Task: estimate the DFT-HSE06 result for a (110) slab of B$_2$CS in No. 122 (8.8 Å slab).
Answer: VBM depth below vacuum 5.50 eV

Task: estimate the HISS result for a (010) slab of Ag$_2$GeIn$_2$O$_6$ in No. 12 (9.5 Å slab).
Answer: VBM depth below vacuum 5.62 eV

Q: What does rMS-RPBEl give for a (010) slab of AgCdGaTe$_3$ in No. 8 (4.4 Å slab)?
A: The VBM depth below vacuum is 5.07 eV.

Q: What does MS-PBEl give for a 2D form of S$_2$SnZn in No. 8 (2-layer) (remark: doubtful)?
A: The VBM depth below vacuum is 5.85 eV.